DFT results

Sr6RhGa [Amm2, No. 38] by r2SCAN -> V_zz(Rh) 7.07 ×10²¹ V/m², electric field gradient asymmetry η at the rhodium nucleus 0.21, V_zz(Ga) 7.43 ×10²¹ V/m², electric field gradient asymmetry η at the gallium nucleus 0.82, Ga quadrupolar coupling magnitude 30.7 MHz, position of the highest-frequency peak in the gallium NQR spectrum 17.0 MHz